Calculated properties

| Crystal | Symmetry | Case | Functional | Result |
|---|---|---|---|---|
| Cd4HgS4Se | Cm | (010) surface, 8.3 Å film | r2SCAN | ionization potential 6.11 eV |
| Ti-Nb-Al compound TiNbAl$_{6}$ | C2/m | (010) surface, 3.8 Å film | r2SCAN | calculated bandgap 0.00 eV |